Computed values

compound  space group  functional  result
CuZnAuF6  C2/c  r2SCAN  first-order pressure coefficient of the electronic gap 9.3 meV/GPa; calculated ∂E_g/∂(ln V) -0.52 eV; calculated direct band gap deformation potential ∂E_g,dir/∂ln V -0.52 eV; d ln M/d ln V -0.04; inverse volume compressibility 55.7 GPa
La4Ir8P7  P21/m  r2SCAN  per-atom electron population of the occupied La(5d) states 2.3; occupied La 5d band center relative to the Fermi level -3.25 eV; per-atom electron population of the occupied La(4f) states 0.2; occupied La 4f band center relative to the Fermi level -2.26 eV; per-atom electron population of the occupied Ir(5d) states 7.9; occupied Ir 5d band center relative to the Fermi level -3.51 eV
Na₂MgPt₂O₆  C2/m  HSE06  calculated energy band gap 3.70 eV
LaZrAs  P4/nmm  r2SCAN+rVV10  E_f -1.15 eV atom⁻¹
Ca₂Rh₃Ir  P6₃/mmc  r2SCAN  ε_2^inter(3 eV) 16; ε_2^inter(5 eV) 5.2
CsAgPuBr₅  C2/c  HSE06  calculated energy band gap 3.18 eV
CuMg₂F₆  Cmce  r2SCAN+U  mean atoms-in-molecules (AIM) charge on Cu 1.44 e; mean atoms-in-molecules (AIM) charge on Mg 1.81 e; mean atoms-in-molecules (AIM) charge on F -0.84 e
Ca₂Ni₅Zn₁₂  R3̄m  r2SCAN  ε_2^inter(3 eV) 12; ε_2^inter(5 eV) 5.3
La₈Co₂N  C2/m  r2SCAN  magnetization 0.039 T; P(E_F) 9 %
Tl3PbBr5  P41  r2SCAN  r2SCAN-calculated gap in the absence of spin-orbit effects 3.14 eV
HfCoAl₃  Pnma  r2SCAN  E_f -0.42 eV atom⁻¹
Rb₂MnSe₃  Cmcm  r2SCAN+rVV10  E_f -1.05 eV atom⁻¹